Simulation summary

Q: What does DD-r2SCAN give for a Ti-site vacancy (VTi) in tetragonal SrTiO₃ (net spin 1 μB at charge -3 and 0 μB at charge -4) (remark: one charge is never the lowest (negative U); depends on the cell's size; may include a distortion of the host itself; from an extrapolated curve; such values missed their lab check)?
A: The Franck–Condon relaxation energy in charge state -3 after a vertical transition from charge state -4 is 1.53 eV and the electron–phonon coupling strength (Huang–Rhys factor) in charge state -3, from the geometry of charge state -4 is 43.

Q: What does transition-state theory with Eckart tunneling on PW6B95-D3(BJ)//ωB97X-D3(BJ) give for the gas-phase conversion of SiCl(CH₃)₃ to SiBr(CH₃)₃ via protonolysis by HBr with release of HCl (remark: the same calculation in ωB97M-V missed its lab check on rates)?
A: The log10 rate constant (cm3 molecule-1 s-1, 100 °C, high-P limit) is -33.1, the log10 rate constant (cm3 molecule-1 s-1, 200 °C, high-P limit) is -28.8, the log10 rate constant (cm3 molecule-1 s-1, 300 °C, high-P limit) is -26.0 and the log10 rate constant (cm3 molecule-1 s-1, 400 °C, high-P limit) is -24.1.

Q: What does CCSD(T)//ωB97X-D3(BJ) give for the gas-phase dissociation BMe3(NHMe2) → BMe2(NHMe2) + CH3 (remark: not checked against measurements)?
A: The 0 K bond dissociation energy is 4.09 eV.

Q: What does a collision-limit estimate on r2SCAN-D4//PBE0-D3(BJ) with Lindemann falloff give for the gas-phase reaction RuH2(PF3)4 → RuH2(PF3)3 + PF3 (remark: not checked against measurements)?
A: The log10(k_max / s⁻¹) at 300 °C in 100 Pa N₂, with k_max an upper bound on the rate constant is 1.8.